Computed values

GGA-PBEsol predicts that the intermetallic MnFe₄PtNi₄ (110) surface in P4mm (thickness t = 7.2 Å) has a mean NN distance of 2.445 angstrom, a slab thickness d between the centres of the outermost atoms of 6.193 angstrom and a minimum atomic pair distance r_min of 2.395 angstrom. r2SCAN meta-GGA gives the intermetallic Mg₃Y₃CuZn₂ (101̄0) surface in P6̄2m (thickness t = 12.8 Å) a mean NN distance of 2.842 angstrom, a slab thickness d between the centres of the outermost atoms of 11.38 angstrom and a minimum atomic pair distance r_min of 2.714 angstrom. rev-vdW-DF2 gives a sheet of CaBi2O4 in R-3m (2 layers) a mean NN distance of 2.167 angstrom, a distance between the outermost atomic planes of 15.75 angstrom and an average interlayer distance d of 9.707 angstrom. r2SCAN meta-GGA predicts that the (11-20) surface of Hf2PdNi3Al2 in P3m1 (10.2 Å film) has a mean NN distance of 2.474 angstrom, a slab thickness d between the centres of the outermost atoms of 8.337 angstrom and a minimum atomic pair distance r_min of 2.382 angstrom. GGA-PBEsol gives the (110) surface of cobalt nickel boride (CoNi₂B) in Cmcm (thickness t = 7.8 Å) a mean NN distance of 1.970 angstrom, a slab thickness d between the centres of the outermost atoms of 6.836 angstrom and a minimum atomic pair distance r_min of 1.891 angstrom. r2SCAN meta-GGA predicts that the (101) surface of Pd5Ni in P4/mmm (10.6 Å film) has a mean NN distance of 2.625 angstrom, a slab thickness d between the centres of the outermost atoms of 9.691 angstrom and a minimum atomic pair distance r_min of 2.521 angstrom. r2SCAN meta-GGA gives the intermetallic Sc₃Ag₂Ga₄ (110) surface in C2/m (thickness t = 11.8 Å) a mean NN distance of 2.644 angstrom, a slab thickness d between the centres of the outermost atoms of 10.56 angstrom and a minimum atomic pair distance r_min of 2.505 angstrom. HSE06 hybrid DFT predicts that the ordered GaP₀.₂As₀.₈ (100) surface in I4̄m2 (thickness t = 7.9 Å) has a mean NN distance of 2.411 angstrom, a slab thickness d between the centres of the outermost atoms of 6.614 angstrom and a minimum atomic pair distance r_min of 2.334 angstrom. r2SCAN meta-GGA predicts that the intermetallic NiAu₂CuSn₂ (010) surface in Immm (thickness t = 8.3 Å) has a mean NN distance of 2.637 angstrom, a slab thickness d between the centres of the outermost atoms of 6.713 angstrom and a minimum atomic pair distance r_min of 2.596 angstrom. r2SCAN meta-GGA gives the intermetallic SrMgPd₂ (112̄0) surface in R3̄m (thickness t = 6.8 Å) a mean NN distance of 2.740 angstrom, a slab thickness d between the centres of the outermost atoms of 4.467 angstrom and a minimum atomic pair distance r_min of 2.599 angstrom. r2SCAN meta-GGA gives the intermetallic TaPt (101) surface in P4/mmm (thickness t = 9.2 Å) a mean NN distance of 2.761 angstrom, a slab thickness d between the centres of the outermost atoms of 6.891 angstrom and a minimum atomic pair distance r_min of 2.750 angstrom. GGA-PBEsol gives a film with its surfaces parallel to the (100) planes of LaIrGeN (thickness t ≈ 10 Å (ordered-cell indices), Co substitution at the outermost Ir sites) a mean NN distance of 2.124 angstrom, a distance between the outermost atomic planes of 8.268 angstrom and a distance from a substituted site to the nearest host atom in the film of 2.315 angstrom. HSE06 hybrid DFT predicts that the LuSF (112̄0) surface in R3̄m (thickness t = 5.8 Å) has a mean NN distance of 2.376 angstrom, a slab thickness d between the centres of the outermost atoms of 4.199 angstrom and a minimum atomic pair distance r_min of 2.148 angstrom. r2SCAN meta-GGA predicts that the intermetallic Pt₄ZnAl₃ (100) surface in I4/mmm (thickness t = 4.0 Å) has a mean NN distance of 2.516 angstrom, a slab thickness d between the centres of the outermost atoms of 2.519 angstrom and a minimum atomic pair distance r_min of 2.476 angstrom. r2SCAN meta-GGA predicts that the intermetallic HfPt₈ (100) surface in I4/mmm (thickness t = 16.8 Å) has a mean NN distance of 2.747 angstrom, a slab thickness d between the centres of the outermost atoms of 15.35 angstrom and a minimum atomic pair distance r_min of 2.718 angstrom. r2SCAN meta-GGA gives the (100) surface of NbGeAs in P4/nmm (8.9 Å film) a mean NN distance of 2.625 angstrom, a slab thickness d between the centres of the outermost atoms of 7.474 angstrom and a minimum atomic pair distance r_min of 2.584 angstrom. r2SCAN meta-GGA gives sodium tantalate in R3c (remark: doubtful: two programs disagree under PBEsol) a mean NN distance of 2.027 angstrom. r2SCAN meta-GGA predicts that the RaAg₂SiSe₄ (001) surface in I222 (thickness t = 12.5 Å) has a mean NN distance of 2.503 angstrom, a slab thickness d between the centres of the outermost atoms of 11.15 angstrom and a minimum atomic pair distance r_min of 2.281 angstrom. GGA-PBEsol gives the (100) surface of zirconium iron silicide (ZrFe₄Si₂) in P4₂/mnm (thickness t = 6.8 Å) a mean NN distance of 2.349 angstrom, a slab thickness d between the centres of the outermost atoms of 6.363 angstrom and a minimum atomic pair distance r_min of 2.271 angstrom. GGA-PBEsol predicts that a (100) film of SnAs (about 8 Å thick, with Pb for the outermost Sn) has a mean NN distance of 2.724 angstrom, a distance between the outermost atomic planes of 6.121 angstrom and a distance from a substituted site to the nearest host atom in the film of 2.884 angstrom. r2SCAN meta-GGA predicts that the (100) surface of barium copper antimonide (BaCu₂Sb₂) in P4/nmm (thickness t = 4.6 Å) has a mean NN distance of 2.701 angstrom, a slab thickness d between the centres of the outermost atoms of 2.839 angstrom and a minimum atomic pair distance r_min of 2.541 angstrom. GGA-PBEsol gives a film with its surfaces parallel to the (112̄0) planes of strontium tin germanide (SrSn₂Ge₂) (thickness t ≈ 10 Å (ordered-cell indices), Pb substitution at the outermost Sn sites) a mean NN distance of 2.845 angstrom, a distance between the outermost atomic planes of 7.350 angstrom and a distance from a substituted site to the nearest host atom in the film of 2.850 angstrom. r2SCAN meta-GGA gives the (101) surface of vanadium boride (V₃B₂) in P4/mbm (thickness t = 7.9 Å) a mean NN distance of 2.038 angstrom, a slab thickness d between the centres of the outermost atoms of 7.259 angstrom and a minimum atomic pair distance r_min of 1.741 angstrom. r2SCAN meta-GGA gives the (112̄0) surface of lanthanum yttrium copper silicide (LaYCu₂Si₂) in P3̄m1 (thickness t = 4.1 Å) a mean NN distance of 2.532 angstrom, a slab thickness d between the centres of the outermost atoms of 2.968 angstrom and a minimum atomic pair distance r_min of 2.364 angstrom.